At the HSE06-D3(BJ)//r2SCAN+rVV10 level, the etch step (*NH)(*O)2SiF + HF(g) + NH3(g) → (*NH)(*O)SiF2 + *OH + NH3(g) (HF breaking the Si-O back bond, with NH3 as the proton's relay; NH in place of one of the site's O neighbours) on α-cristobalite SiO2 cut along the (101) plane and hydroxylated to 4.9 Q³ Si–OH groups per nm² (1.63 nm² surface cell) (remark: not checked against measurements; a better way to the gas may need less) shows a desorption energy of the gaseous product of 0.55 eV. At the r2SCAN+rVV10 level, the etch step *HfCl2 + *O + HF(g) + H2O(g) → *HfCl2-F + *O-H + H2O(g) (HF splitting its H-F bond over HfCl2 and O, with H2O as the proton's relay) on chlorinated monoclinic HfO2(-111) bearing 2.3 terminal Cl nm⁻² and 6.9 bridging Cl nm⁻² (at a site where one Hf atom starts bonded to O at 1.98, O at 2.03, O at 2.06, O at 2.17, O at 2.31, Cl at 2.42, Cl at 2.73 Å, 1.31 nm² cell) (remark: not checked against measurements; a better way to the gas may need less; includes the strain of a crowded layer) shows a desorption energy of the gaseous product of 0.74 eV. According to rev-vdW-DF2//r2SCAN+rVV10, the etch step (*Si)SiH3 + *Si-H → *Si-*Si + SiH4(g), where the two that stay were already bonded before the step (SiH4 leaving, with a neighbour's H; once the site has reacted with 2 H2) on Si(100)-(2×1), with one H on each dimer atom (1.18 nm² cell) (remark: r2SCAN+rVV10 missed its lab check on desorption; a better way to the gas may need less) has a desorption energy of the gaseous product of 0.06 eV. According to r2SCAN+rVV10, the reaction H* + H* → H2(g) (recombinative desorption) at neighbouring atoms of two dimers in one row (Si-H and Si-H) on otherwise clean 1 ML Si/Ge(001)-(2×1) (2.56 nm² surface cell) (remark: not checked against measurements; a bare dimer is flat rather than buckled in some state; a state with two lone dangling bonds may have a lower, spin-polarized form; includes a rearrangement after desorption) has a desorption energy of the gaseous product of -0.08 eV.